Calculated properties

Q: What does DFT (r2SCAN) give for K_i in luzonite Ga0.75Al0.25As (ordered alloy) (remark: this charge state isn't settled)?
A: The QTAIM charge of the K atom with the defect in the -1 charge state is 0.72 e.

Q: What does DFT (r2SCAN) give for K_B in c-BAs?
A: The QTAIM charge of the K atom with the defect in the 0 charge state is 0.58 e, the QTAIM charge of the K atom with the defect in the -1 charge state is 0.59 e and the QTAIM charge of the K atom with the defect in the -2 charge state is 0.60 e.

Q: What does DFT (r2SCAN) give for K_i in B4 C1 (#8) (remark: may be far off, from a poor partition)?
A: The QTAIM charge of the K atom with the defect in the +1 charge state is 0.60 e and the QTAIM charge of the K atom with the defect in the 0 charge state is 0.60 e.